Calculated properties

We ran LAK on Li₂MnN₂ [P3̄m1] (uniaxial strain ∥ [11̄00]: +1.5%) and found that its net magnetic moment is 0.60 μB/atom.